Calculated properties

r2SCAN predicts that the point defect Zn_In in bixbyite diindium trioxide (C2-symmetric In site, charge +3, 2 unpaired electrons) (remark: rough, as an atom is too loosely held to be harmonic; sensitive to a small gap between the defect's levels) has a stretching force constant between Zn and O (the 2 nearest O) of 6.7 eV/Å², a stretching force constant between Zn and O (the 3rd to 4th nearest O) of 4.3 eV/Å² and a stretching force constant between Zn and O (the 5th to 6th nearest O) of 1.0 eV/Å².
harmonic transition-state theory on optB88-vdW//rev-vdW-DF2 gives the reaction Si2H6* → 2 SiH3* on Rh(111) precovered with 1.3 hfac per nm² (1.57 nm² cell, hfac: hexafluoroacetylacetonate) (remark: the same calculation in rev-vdW-DF2 missed its lab check on clean surfaces' barriers; the path may rise further; only an estimate, as no saddle converged; further bonds break past the saddle) a log10 of the backward rate constant in s⁻¹ (300 °C, per site at unit coverages) of -25.3 and a log10 of the reaction probability per collision from the gas (300 °C, if the layer doesn't block it) of -2.1.
DD-PBE0 on HSE06 geometries gives the (Hf_Si + C_Si) complex in β-trisilicon tetranitride (charge -3, spin 1/2, about C1 symmetry, nucleus: Si with 4 N at 1.70 to 1.74 Å, 2.6 Å from the atom with the most spin) a net spin on the atom (in its Voronoi cell) of 0.021 electrons.
HSE06 on r2SCAN geometries predicts that a Ga atom (bonded to 4 O; 3.76 Å from the defect) at an O vacancy (charge +2; the missing O was bonded to 1 In, 1 Ga and 1 Zn; nearest metals Zn at 1.7 Å, Ga at 1.9 Å, In at 2.3 Å, Ga at 3.5 Å and Ga at 3.8 Å) in amorphous In-Ga-Zn oxide (In:Ga:Zn = 2:3:1) (remark: such values missed their lab check; a learned potential made the glass) has a quadrupole coupling C_Q of ⁷¹Ga of -14.8 MHz.
r2SCAN predicts that Ge dangling bond with two Ge and one O back bonds near the Ge(001)/GeO2 interface (0.9 Å into the Ge from interface 1, total charge 0, reaction: Ge-H + NH3 → Ge-NH2 + H2) (remark: one path at one site in one model; the bonds that change differ from those named; an end point may not be fully relaxed; may include a change elsewhere in the stack; more than one step, with one saddle converged; the path dips below its start; only H's modes are counted; not checked against measurements) has a zero-point correction to the forward barrier (with hydrogen) of -0.223 eV, a zero-point correction to the forward barrier (with deuterium) of -0.158 eV, a zero-point correction to the reverse barrier (with hydrogen) of -0.034 eV, a zero-point correction to the reverse barrier (with deuterium) of -0.024 eV, a zero-point correction to the reaction energy (with hydrogen) of -0.189 eV and a zero-point correction to the reaction energy (with deuterium) of -0.133 eV.
r2SCAN+rVV10 gives the reaction Si-O + CH3OH → Si-OCH3 + H-O of one molecule with one Si-O bond in amorphous silicon oxycarbide with 9% C and no H (modelled as Si42C10O64) (at one 1.68 Å bond picked for a low product, with the attacked Si bonded to 3 O and 1 C, and the leaving O to 2 Si at an angle of 125° to the bond, in the product) (remark: the glass is a bond-switching model) a distance from the attacked Si to the leaving O of 3.52 Å, a distance from the attacked Si to the molecule's O of 1.63 Å, a distance from the molecule's O to the transferred H of 1.61 Å and a distance from the leaving O to the transferred H of 0.98 Å.
ωB97M-V//ωB97X-D3(BJ) gives gaseous Re(CH3CH(CH3)O)F5 a ground-state spin multiplicity of 2.
r2SCAN predicts that an O atom (bonded to 3 In and 1 Ga; 3.36 Å from the defect) at an O vacancy (charge 0; the missing O was bonded to 1 In and 2 Ga; nearest metals In at 1.8 Å, Ga at 1.8 Å, Ga at 3.0 Å, Ga at 3.1 Å and Ga at 3.5 Å) in amorphous ternary oxide containing indium and gallium in a mole ratio of 1 to 5 (remark: not checked against measurements; a learned potential made the glass; with the core hole its sign may differ) has an initial-state O 1s binding-energy shift (relative to its element's mean in the defect-free film) of 0.46 eV and an initial-state O 1s binding-energy shift (relative to the same atom without the defect) of -0.48 eV.